When SrCoPdO6 (space group P-31c, no. 163) is calculated with r²SCAN, the magnetic moment is 0.33 μB/atom. We ran DFT-LDA on CoNi7 (space group Fm-3m, no. 225) (under biaxial strain of -0.5% in the (001) plane) and found that its magnetic moment is 0.73 μB/atom. We ran TM on MnFe2Ni8 (space group C2/m, no. 12) and found that its magnetic moment is 1.26 μB/atom. When PuRu (space group Pm-3m) is calculated with DFT-LDA (remark: doubtful), the magnetic moment is 2.12 μB/atom. When IrRhNiAg (space group Cmm2) is calculated with r²SCAN, the magnetic moment is 0.52 μB/atom. When Fe5Ni6Sn (space group C2/m) is calculated with r2SCAN+rVV10, the magnetic moment is 1.51 μB/atom. When TlMnBr3 (space group Pm-3m, no. 221) is calculated with SCAN, the magnetic moment is 0.00 μB/atom. When manganous sulfide (space group P63mc, no. 186) is calculated with DFT-LDA (remark: not the ground state), the magnetic moment is 2.46 μB/atom. We ran r²SCAN on Fe2CoNiB4 (space group Amm2, no. 38) and found that its magnetic moment is 0.23 μB/atom. When Gd2CN2O2 (space group P-3m1) (-0.75% biaxial strain in the (0001) plane) is calculated with MS1, the magnetic moment is 2.00 μB/atom. When LiNi2 (space group Pnma, no. 62) (using the MgNi2 cell parameters) is calculated with r2SCAN+rVV10, the magnetic moment is 0.36 μB/atom. We ran PBEsol+U on Rb2MgMnF6 (space group P4/mmm, no. 123) (under biaxial strain of +1.5% in the (001) plane) (remark: not the ground state) and found that its magnetic moment is 0.50 μB/atom. When Sc2FeCo3 (space group R-3m, no. 166) is calculated with r²SCAN, the magnetic moment is 0.84 μB/atom. We ran r²SCAN on MnCoAl (space group I4mm, no. 107) (using the MnCoGa cell parameters) and found that its magnetic moment is 1.67 μB/atom. When Mn3CoFe6Ni6 (space group I4mm, no. 107) (+1.5% strain applied along the [001] axis) is calculated with r²SCAN, the magnetic moment is 2.09 μB/atom. When V5Ge3 (space group P63/mcm) is calculated with GGA-PBEsol, the magnetic moment is 0.11 μB/atom.